With GLLB-SC, we obtain for Mg3HgSe4 (P-43m) an electron effective mass of 0.18 m_e.

With PBEsol, we obtain for KCa₂TaO₅ (Immm, orthorhombic) an electron effective mass of 1.16 m_e.

With r2SCAN, we obtain for RbAuH₃ (I4/mmm, tetragonal) a formation energy of -0.25 eV/atom.

With r²SCAN+rVV10, we obtain for MgZr3N (Pmmm) a density of states within about 0.2 eV of the Fermi level of 0.503 states/eV per atom.

Calculations on K₂TaBiO₆ (Fm3̄m, cubic) with PBEsol (remark: doubtful) yield a mean electronic relative permittivity of 5.836 and a long-wavelength refractive index (mean over directions) of 2.416.

With PBEsol, we obtain for bixbyite indium oxide (Ia3̄, cubic) (+1.5% biaxial strain parallel to (111)) a lowest optical phonon at the zone centre (negative if imaginary) of 94.97 cm⁻¹.

Calculations on Ga2AlAs3 (P3m1) (at 4 GPa) with PBEsol (remark: without LO-TO splitting) yield a highest zone-center phonon of 386 cm-1.

With PET-OMAD-S (machine-learned potential), we obtain for Hf₂Ti₂O (P4/mmm, tetragonal) (under uniaxial strain of +1% in the [110] direction) an energy relative to the unstrained cell of 0.909 meV/atom and a uniaxial stress, positive in tension of 1.802 GPa.

With optB88-vdW, we obtain for NaCaAt₃ (P6₃/mmc, hexagonal) (P = 1 GPa) a volume of 44.5 Å³/atom.

Calculations on post-perovskite magnesium metasilicate ([010]–[100] shear strain: +1.12%) with rigid-ion Morse (force field) yield an energy relative to the unstrained cell of 0.119 meV/atom and a shear stress of 0.395 GPa.

With LDA, we obtain for Na₂HOCl (P2₁/m, monoclinic) (remark: doubtful: it includes the strain energy of another functional's geometry) a formation energy of -1.72 eV/atom.

Calculations on Mo₆RuCo (Pm3̄, cubic) with optB86b-vdW yield a magnetic moment of 0.14 μB/atom.

With HSE06, we obtain for Rh₈CoNi (P2/m, monoclinic) (remark: doubtful) an energy of mixing from Rh4Co and Rh4Ni in the R-3m structure of -3.937 meV/atom.

Calculations on Cu₂ZnO₄ (I4₁/amd, tetragonal) with r2SCAN (remark: doubtful: two programs disagree under PBEsol) yield a lattice constant c of 10.47 Å.

With SG4, we obtain for SnCd₄Se₅ (I4̄, tetragonal) (+3% biaxial strain parallel to (001)) an energy relative to the unstrained cell of 4.340 meV/atom and a mean in-plane stress, positive in tension of 0.795 GPa.

With PBEsol, we obtain for La₇In (Fm3̄m, cubic) (under uniaxial strain of +4.5% in the [110] direction) a density of states within about 0.2 eV of the Fermi level of 1.294 states/eV per atom, an energy relative to the unstrained cell of 8.675 meV/atom and a uniaxial stress, positive in tension of 1.895 GPa.